Simulation summary

We ran DFT-PBEsol on bcc Mo Σ9 (114)[1-10] symmetric tilt grain boundary, Zn diffusion (remark: the same calculation in r2SCAN missed its lab check) and found that its energy of the segregated solute minus that at its most stable site in bulk Mo is -0.66 eV.